Simulation summary

formula; space group; system; theory; remark; IP [eV]
Re2 S1 Se1 Te2; #2; atomically thin sheet, 2 monolayers; HSE06+D3(BJ); -; 5.37
BaCaZn2Ge2; P-3m1; (11-20) surface, 8.7 Å film; PBEsol; -; 2.89
PbCd3S4; Cm; (010) surface, 10.5 Å film; LDA; -; 5.43
Hf3 S8 Te2 Zr2; -; atomically thin sheet; rev-vdW-DF2; -; 5.39
Bi1 Ga1 O3; #148; (11-20) facet, film 10.3 angstroms in thickness; LDA; -; 6.22
As4 Ga5 P1; #119; (100) facet, film 4.0 angstroms in thickness; WC; -; 5.23
Ge3 Se3 Sn1 Te1; #160; (11-20) facet, film 4.0 angstroms in thickness; HISS+SOC; -; 5.38
S2 Se4 Sn2 Zr1; #8; atomically thin sheet, 1 layer thick; HSE12s; doubtful; 6.66
CuZnAs; P63mc; (11-20) surface, 8.2 Å film; r²SCAN; -; 4.69
γ-InSe; #160; atomically thin sheet, 2 monolayers; rev-vdW-DF2; -; 5.83
Ag2 Se3 Si1; #36; (100) facet, film 12.0 angstroms in thickness; HISS; -; 6.34
Br1 F2 K1 Pb1; #63; (110) facet, film 10.8 angstroms in thickness; N12-SX; -; 5.99
Ca1 F6 Ga1 Li1; #149; (11-20) facet, film 5.1 angstroms in thickness; r²SCAN-L; -; 8.29
Hf2 Se6 Ti1; -; atomically thin sheet; HSE06; -; 5.97
Au1 S2 Tl1; #127; (100) facet, film 3.7 angstroms in thickness; vdW-DF3-opt2; -; 5.25
Al2 O6 Pb1 Ti1; #15; (001) facet, film 11.1 angstroms in thickness; r²SCAN+rVV10; -; 6.28